DFT results

Within HSE12s, Na3VSSe3 (R3m) (remark: without LO-TO splitting) is found to have a highest optical phonon frequency at Γ of 492 cm^-1.
CuMnO2 (P-1) was studied in DFT (r2SCAN), where its magnetic moment per atom equals 0.0 μ_B/atom.
Within DFT (PBEsol), Ba2Ag2Te2Se (C2/m) is found to have an effective mass of electrons of 0.46 m₀.
TaW2Cu (Fm-3m) was studied in DFT (PBEsol), where its unit-cell parameter a equals 6.249 Å, its ρ equals 16.66 g/cm^3 and its average nearest-neighbor distance equals 2.706 Å.